Calculated properties

The (100) facet of AgCd$_2$AlO$_4$ (I$\bar{4}$2m) (slab thickness = 7.6 Å) was studied in HSE12s, where its calculated direct band gap equals 1.867 eV. The (001) facet of KLiO (Cmce) (slab thickness = 9.6 Å) was studied in GW (G0W0@PBE), where its calculated direct band gap equals 4.022 eV. Within GW (G0W0@PBE), CsRbAuCl (R3m) is found to have a calculated direct band gap of 5.126 eV. The (0001) surface of Cs2ThI6 (P-3m1) (20.5 Å film) was studied in HISS, where its calculated direct band gap equals 4.407 eV. Within vdW-DF2, MgBeSn$_2$As$_4$ (I$\bar{4}$) is found to have a calculated direct band gap of 0.475 eV. Within r2SCAN, the (010) facet of Zn$_2$SiF$_8$ (C2/m) (slab thickness = 9.7 Å) is found to have a calculated direct band gap of 4.578 eV. The (11$\bar{2}$0) facet of SrCuP (P$\bar{6}$m2) (slab thickness = 6.1 Å) was studied in HISS+SOC, where its calculated direct band gap equals 1.073 eV. Ti$_2$Pd$_2$AlSb (I$\bar{4}$2d) was studied in HSE06, where its calculated direct band gap equals 0.876 eV. The (010) surface of Cs2SrPb2Se4 (C2/m) (8.6 Å film) was studied in HSE03, where its calculated direct band gap equals 2.350 eV. The (11$\bar{2}$0) facet of MgHg$_2$ZnS$_4$ (R3m) (slab thickness = 8.0 Å) was studied in HISS, where its calculated direct band gap equals 2.910 eV. Experimentally, bulk GeO2 (rutile, P42/mnm) has a band gap of 4.6 eV. The (110) facet of β-cristobalite-type GeO$_2$ (I$\bar{4}$2d) (slab thickness = 9.0 Å) was studied in LDA, where its calculated direct band gap equals 2.278 eV. The (101) facet of MgZrN$_2$ (I4$_1$/amd) (slab thickness = 8.0 Å) was studied in TM, where its calculated direct band gap equals 1.731 eV.